HSE06 run on baddeleyite-type HfO₂, Si–Si complex (SiHf–SiHf), charge -1, spin 1/2, about C1 symmetry, nucleus: O with 1 Si at 1.67 Å and 2 Hf at 2.12 to 2.19 Å, 1.67 Å from the atom with the most spin (remark: this charge is never the stable one) finished: ¹⁷O isotropic hyperfine coupling constant = -52.5 MHz, anisotropic ¹⁷O hyperfine coupling constant b (A∥ = a + 2b) = -7.64 MHz, oxygen-17 quadrupole coupling constant (QCC) = -3.51 MHz, η = 0.57, Voronoi spin population of the atom = 0.046 electrons, s-orbital spin population in the atom's PAW sphere = 0.006 electrons